NaCu4S4 (P-3m1): theory against experiment

Lattice constant a
- calculated, DFT (PBEsol): 3.774 Å
- calculated, r2SCAN meta-GGA: 3.795 Å
- calculated, DFT (PBE): 3.834 Å
- lab: 3.83 Å

Lattice constant c
- calculated, DFT (PBE): 12.23 Å
- calculated, r2SCAN meta-GGA: 12.05 Å
- calculated, DFT (PBEsol): 12.02 Å
- lab: 12.07 Å